Compound	Space group	System	experiment	Theory	Remark	Result
barium hafnium sulfide (Ba$_4$Hf$_3$S$_{10}$)	I4/mmm	-	-	HSE	-	theoretical smallest direct gap 1.842 eV
Mg$_3$LuAl$_2$N$_3$O$_3$	C2/m	-	-	HSE	-	theoretical smallest direct gap 3.874 eV; direction-averaged hole mass m$_h$ (harmonic mean) 0.442 m_e
TeSe$_2$	P4$_1$2$_1$2	-	-	rev-vdW-DF2	-	theoretical smallest direct gap 0.658 eV
ordered Ge$_{0.5}$Si$_{0.5}$O$_2$	Cmmm	-	-	HSE	-	theoretical smallest direct gap 5.124 eV
barium aluminum titanium oxide (BaAl$_2$TiO$_6$)	P4/mmm	lattice parameters set to BaAl$_2$HfO$_6$ values	-	r²SCAN	-	theoretical smallest direct gap 1.036 eV
SrCdS$_2$O$_8$	R-3	-	-	GGA-PBEsol	-	theoretical smallest direct gap 4.654 eV
IrSiP	Pmn2$_1$	(010)-plane biaxial strain: +0.75%	-	r²SCAN	-	theoretical smallest direct gap 0.791 eV
cesium bismuth sulfide (CsBiS$_2$)	R3m	-	CsBiS2 (β, CsSbS2 type, P21/c): band gap 1.43 eV	evGW0@PBEsol	-	theoretical smallest direct gap 2.312 eV
MgGeTeO6	P312	-	-	r²SCAN	-	theoretical smallest direct gap 3.619 eV
Xe	P6$_3$/mmc	under an applied pressure of 2 GPa	Xe (solid, Fm-3m) at ambient pressure: band gap 9.3 eV (55 K)	SG4	-	theoretical smallest direct gap 6.285 eV
BeCu2SiTeSe3	P1	-	-	HSE	-	theoretical smallest direct gap 2.017 eV
Cd$_4$ZnHgSe$_5$Te	Cm	under uniaxial strain of +3% in the [001] direction	-	HSE	-	theoretical smallest direct gap 0.866 eV; strain energy E$_s$ 3.181 meV atom⁻¹; axial stress under uniaxial loading (tensile positive) 1.326 GPa
high-pressure clinoenstatite (MgSiO3)	C2/c	+2% biaxial strain in the (100) plane, other dimensions held	unstrained MgSiO3 (enstatite, Pbca): band gap 8.8 eV (300 K, normal-incidence specular reflectance)	HSE	-	theoretical smallest direct gap 6.417 eV; median optical transition energy 14.49 eV
Li$_2$CuPS$_4$	Pc	lattice parameters set to Li$_2$CuSbS$_4$ values	-	HSE	-	theoretical smallest direct gap 3.424 eV
GeSe$_2$	I-42d	-	GeSe2 (P21/c): band gap 2.5 eV (crystalline)	GW (G0W0@HSE06)	-	theoretical smallest direct gap 3.421 eV
LaTlSeTe	P-6m2	on the lattice of YTlSeTe	-	B3LYP	-	theoretical smallest direct gap 3.132 eV
LiGaCl4	I-4	-	-	evGW0@r²SCAN	-	theoretical smallest direct gap 8.463 eV
HP1-SiS$_2$	-	shear strain of +2.4% between the [010] and [100] directions	-	GW (G0W0@r²SCAN)	-	theoretical smallest direct gap 5.264 eV
Ga$_3$Al$_5$PAs$_7$	Pm	under uniaxial strain of +1.6% in the [001] direction	-	PBEsol+D3(BJ)	-	theoretical smallest direct gap 1.078 eV
Pb3Sn3S4Se2	P3m1	-	-	HSE	doubtful: the cells may differ in a second way, such as a distortion that only some of them made, so their differences needn't come from the stated change	theoretical smallest direct gap 0.405 eV
C2H6Zn	P21/c	at 8 GPa	-	DFT-LDA	-	theoretical smallest direct gap 4.304 eV
MgPbSSe	P-6m2	(0001)-plane biaxial strain: +1.6%	-	HSE06@PBE	-	theoretical smallest direct gap 1.311 eV
SeO$_3$	P-42$_1$c	-	-	GW (G0W0@r²SCAN)	-	theoretical smallest direct gap 5.517 eV
Pb2SiS4	P21/m	-	-	optB88-vdW	-	theoretical smallest direct gap 1.681 eV
Ga$_7$AlTeSe$_7$	P3m1	under an applied pressure of 4 GPa	-	evGW0@PBEsol	-	theoretical smallest direct gap 1.829 eV
barium mercury arsenide (Ba$_2$HgAs$_2$)	Cmc2$_1$	(001)-plane biaxial strain: -0.8%	-	HSE	-	theoretical smallest direct gap 0.643 eV
rubidium aluminum phosphide (RbAlP)	C2/m	-	-	r²SCAN	-	theoretical smallest direct gap 1.319 eV
Mg2GeO4	Fd-3m	at 5 GPa	Mg2GeO4 (spinel, Fd-3m): optical gap 5.1 eV (film, spectroscopic ellipsometry)	GGA-PBEsol	-	theoretical smallest direct gap 3.445 eV
Ba5SSe4	Immm	-	-	DFT-LDA	-	theoretical smallest direct gap 1.885 eV
LiRhS2	R-3m	-	-	DSH	-	theoretical smallest direct gap 2.361 eV
CH5NS2	Pc	at 4 GPa	-	rVV10	-	theoretical smallest direct gap 1.111 eV
RbIBr$_2$	R-3m	-	-	r²SCAN	-	theoretical smallest direct gap 2.458 eV